Computed values

At the DFT (PBEsol) level, the band of the antisymmetric C-H stretch of CH2 bonded to two C (mixed with the antisymmetric C-H stretch of CH2 bonded to C and Si; antisymmetric C-H stretch of CH3 bonded to C; one mode per cell) at the reacting site after the step O-H* + O-Si(nPr)Cl2* → (O)2Si(nPr)Cl* + HCl (earlier: Si(nPr)Cl3 binds at O-H and loses Cl as HCl) on amorphous SiO₂ surface with 4.1 OH groups per nm² (1.5 nm² cell) (remark: one small patch, and a learned potential made the glass; the product may have lower forms) shows a mean length of the stretching bonds of 1.106 Å.

According to r2SCAN+rVV10, the band of the symmetric Ge-H stretch of GeH3 bonded to Ge (one mode per cell) at the reacting site after the step Ge2H6(g) → Ge2H5* + H* (at the two atoms of one dimer (bare Si and bare Si)) on otherwise H-covered Si(001)-2×1 (2.4 nm² cell) (remark: the product may have lower forms) has a mean length of the stretching bonds of 1.529 Å and a Cartesian force constant between the bond's two atoms (along the bond) of 15.7 eV/Å².

At the rev-vdW-DF2 level, the band of the antisymmetric La-O stretch of O bonded to three La and Mo (mixed with the bend of OH bonded to three La; skeletal bend at Mo bonded to Cl and four O; one mode per cell) at the reacting site after the step O-H* + MoO2Cl2 → O-MoO2Cl* + HCl on hydroxyl-terminated hexagonal La₂O₃(0001) with a surface OH density of 10.0 nm⁻² (1.2 nm² cell) (remark: one of several forms of this termination; the product may have lower forms) shows a mean length of the stretching bonds of 2.574 Å.

According to DFT (PBEsol), the band of the O-H stretch of hydrogen-bonded OH bonded to two Zr (one mode per cell) at the reacting site before the step O-HfCl3* + H2O → O-HfCl2(OH)* + HCl (earlier: HfCl4 binds at O-H and loses Cl as HCl) on hydroxylated m-ZrO₂(1̄11) (4.5 μ-OH per nm²) (1.3 nm² cell) has a mean length of the stretching bonds of 0.985 Å.

According to r2SCAN+rVV10, the band of the antisymmetric Hf-O stretch of OH bonded to two Hf (mixed with the symmetric Hf-O stretch of OH bonded to two Hf; 2 modes per cell) at the reacting site before the step O-H* + HfCl4 → O-HfCl3* + HCl on hydroxylated m-HfO₂(001) (7.6 μ-OH per nm²) (1.1 nm² cell) has a mean length of the stretching bonds of 2.151 Å and a Cartesian force constant between the bond's two atoms (along the bond) of 5.0 eV/Å².

According to DFT (PBEsol), the band of the antisymmetric Ru-C stretch of CH bonded to two C and Ru (mixed with the skeletal bend at CH bonded to two C and Ru; 2 modes per cell) at the reacting site after the step RuCp2 → Ru(C5H5)* + C5H5* on bare Ir(111) (1.0 nm² cell) (remark: the product may have lower forms) has a mean length of the stretching bonds of 2.218 Å.

According to DFT (PBEsol), the band of the antisymmetric C-H stretch of CH2 bonded to C and Ru (2 modes per cell) at the reacting site after the step Ru(dmbd)(CO)3 → Ru(dmbd)(CO)2* + CO* (dmbd = 2,3-dimethylbutadiene) on pristine W(110) (1.1 nm² cell) (remark: the product may have lower forms) has a mean length of the stretching bonds of 1.095 Å.

According to r2SCAN+rVV10, the band of the Si-N stretch of NH2 bonded to Si (2 modes per cell) at the reacting site after the step N-H* + Mo(NtBu)2(NMe2)2 → N-Mo(NtBu)2(NMe2)* + HNMe2 on (0001)-oriented β-Si₃N₄ with 6.0 NH₂ and 6.0 NH surface species per nm² (1.5 nm² cell) (remark: the product may have lower forms) has a mean length of the stretching bonds of 1.722 Å, a Cartesian force constant between the bond's two atoms (along the bond) of 20.7 eV/Å² and a share of the named motion in the band of 77 %.